Computed values

PBEsol gives Sn substituting for Ga in LaPd4Ga in Cmmm (12.5% Sn) an electronic density of states near the Fermi level (within about 0.4 eV) of 0.376 states/eV per atom.
r2SCAN gives a neutral carbon interstitial in VTiCN in R3m (32 atoms per supercell) an electronic density of states near the Fermi level (within about 0.4 eV) of 0.419 states/eV per atom.
r²SCAN+SOC gives delta-Al3Ni2 an electronic density of states near the Fermi level (within about 0.4 eV) of 0.269 states/eV per atom.
r2SCAN predicts that Pd substituting for Mo in Mo3Ir in Pm-3n (1 in 24) has an electronic density of states near the Fermi level (within about 0.4 eV) of 0.887 states/eV per atom.
HSE06 predicts that calcium-site strontium in Ca2Rh3Pt in R-3m (1 out of 8) has an electronic density of states near the Fermi level (within about 0.4 eV) of 0.508 states/eV per atom.
PBEsol gives neutral iridium on the titanium site in TiIr5 in Cmmm (36 atoms per supercell) an electronic density of states near the Fermi level (within about 0.4 eV) of 0.838 states/eV per atom.
r2SCAN gives Y6AsP4Bi in C2/m an electronic density of states near the Fermi level (within about 0.4 eV) of 0.106 states/eV per atom and a ΔH_mix relative to Y6As5Bi (C2/m) and Y6P5Bi (C2/m) of 3.246 meV/atom.
HSE06 predicts that Co3N in P6322 (remark: doubtful: the cell isn't fully relaxed) has an electronic density of states near the Fermi level (within about 0.4 eV) of 0.200 states/eV per atom, a spin polarization near E_F of -67.73 % and a largest local magnetic moment (spin contribution) of 2.110 μB.
r2SCAN predicts that CoAg in P-3m1 has an electronic density of states near the Fermi level (within about 0.4 eV) of 0.662 states/eV per atom, a spin polarization near E_F of -62.07 % and a largest local magnetic moment (spin contribution) of 2.019 μB.
r²SCAN+D3(BJ) gives a neutral Cu-on-Si antisite in Cu3Si in Pmmn (32-atom cell) an electronic density of states near the Fermi level (within about 0.4 eV) of 0.271 states/eV per atom.
MS0 gives Pt5Ag6 in Cm an electronic density of states near the Fermi level (within about 0.4 eV) of 0.557 states/eV per atom.
HSE06 predicts that a neutral O interstitial in In2AlAs3 in P-3m1 (24-atom cell) has an electronic density of states near the Fermi level (within about 0.4 eV) of 0.297 states/eV per atom.